DFT results

Co6 Sb5 Sc2 Sn2 V5 (space group I-4m2, tetragonal)
functional: DFT (r2SCAN)
remark: the magnetic order is undecided
net magnetic moment: 0.1 μB per atom

Ba1 Ca2 O12 Re4 Sr1 (space group P42mc, tetragonal)
functional: hybrid DFT (HSE06)
theoretical band gap: 2.6 eV

thulium platinum scandium oxide (TmPtScO5) (space group C2/c, monoclinic)
functional: DFT (r2SCAN)
formation energy: -2.7 eV per atom

cadmium manganese uranium oxide (CdMn2UO6) (space group R3, rhombohedral)
functional: r²SCAN+U+rVV10
largest atomic moment: 4.11 μB
magnetisation: 0.00 T
lead of parallel spins over the best other order: -25 meV per magnetic atom

copper nitride (CuN3) (space group I41/amd, tetragonal)
functional: r²SCAN+rVV10
volume: 11 Å³ per atom

NiAs-type BaO (space group P63/mmc, hexagonal)
functional: diffusion Monte Carlo on cohesion (with LDA's fixed nodes, against r²SCAN)
correction by diffusion Monte Carlo to the cohesive energy: -0.08 eV per atom

ZnPdScF7 (space group P-1)
functional: DFT (r2SCAN)
formation energy: -2.9 eV per atom

yttrium molybdenum nitride (YMo2N5) (space group P-1, triclinic)
functional: DFT (r2SCAN)
net magnetic moment: 0.0 μB per atom

C15 LaPt2 (space group Fd-3m, cubic)
functional: DFT (r2SCAN)
density: 14.68 g/cm³
energy above competing phases: 10 meV/atom
cohesive energy: 6.25 eV/atom
states at Fermi level: 0.30 per eV per atom

rubidium cerium mercury oxide (RbCeHgO3) (space group Cm, monoclinic)
functional: DFT (r2SCAN)
net magnetic moment: 0.0 μB per atom

aluminum vanadium oxide (Al2V2O7) (space group P-1, triclinic)
functional: hybrid DFT (HSE06)
theoretical least direct gap: 2.48 eV

lanthanum copper oxide (La2CuO4) (space group Cmce, orthorhombic)
functional: r²SCAN+DMFT at 600 K, paramagnetic
largest instantaneous local moment along one axis by DMFT: 0.92 μB
paramagnet's largest lasting local moment along one axis by DMFT: 0.80 μB

Ge3MoSe6 (space group P-1)
functional: r²SCAN+rVV10
density: 5.23 g/cm³
energy above competing phases: 22 meV/atom
cohesive energy: 3.83 eV/atom

zirconium titanium silicide (ZrTi2Si) (space group P42/n, tetragonal)
functional: DFT (r2SCAN)
volume: 18 Å³ per atom

Be2 Cl1 P1 (space group I-42d, tetragonal)
functional: DFT (r2SCAN)
volume: 16 Å³ per atom

AuTaSe (space group P-3)
functional: r²SCAN+rVV10
density: 13.69 g/cm³
energy above competing phases: 206 meV/atom
cohesive energy: 5.27 eV/atom
states at Fermi level: 0.42 per eV per atom